{"compound": "TaNb3N4", "space_group": "Cmmm", "method": "LDA (VWN)", "D(E) averaged from about 0.2 eV below to about 0.2 eV above E_F [states/eV per atom]": 0.467}
{"compound": "In2S3", "space_group": "R-3m", "system": "(0001) plane strained biaxially by -0.75%", "method": "r2SCAN+rVV10", "lowest Γ-point phonon frequency excluding acoustic modes (imaginary reported as negative) [cm^-1]": -75.89}